Simulation summary

compound, space group, case, method, result
Ta₃TiC₂Ge₂, "P3m1, trigonal", -, r²SCAN+SOC, formation energy per atom -0.65 eV/atom
SnIrF6, R-3, -, SevenNet-l3i5 (machine-learned potential), lowest zone-center optical phonon frequency (negative if imaginary) 71.72 cm^-1
GdPdGe, P-62m, -, DFT (PBEsol), electronic DOS in a window of about ±0.2 eV centered on the Fermi energy 0.314 states/eV per atom; spin polarisation of the electronic states near the Fermi level 1.84 %; Hill shear modulus 48.26 GPa; VRH-averaged elastic modulus E 126.4 GPa; C11 167.8 GPa; C12 71.73 GPa
Rb₃KIn₄Bi₄H₄, "R3m, rhombohedral", on the lattice of Rb3KIn4Sb4H4, r2SCAN meta-GGA, electron effective mass m* 0.04 m_e